First-principles data

With r²SCAN on HSE06 geometries, we obtain for an Al–C defect pair (Al<sub>Si</sub>–C<sub>Si</sub>) in α-quartz silicon dioxide (P3<sub>2</sub>21) (charge 0, spin 1/2, about C1 symmetry, nucleus: O with 1 Si at 1.66 Å, with the most spin) (remark: in a test radical the isotropic part was over 25% off the all-electron value) a ¹⁷O Fermi contact term of -93.0 MHz and an A<sub>dip</sub>(¹⁷O) (A∥ = A<sub>iso</sub> + 2A_dip) of -132 MHz.